Simulation summary

triclinic C6H14N2Te10 in P-1 was studied in r2SCAN+D4, where its volume per atom equals 17.9 Å3/atom.
orthorhombic Si2TiW in Pmn2_1 was studied in DFT-PBEsol, where its volume per atom equals 14.3 Å3/atom.